First-principles data

[r²SCAN] PrSr2SbO6 [P21/c, No. 14]: stiffness coefficient c44 = 64.6 GPa, stiffness coefficient c55 = 54.1 GPa, stiffness coefficient c66 = 82.0 GPa, stiffness coefficient c15 = -1.2 GPa, stiffness coefficient c25 = 11.6 GPa, stiffness coefficient c35 = -13.0 GPa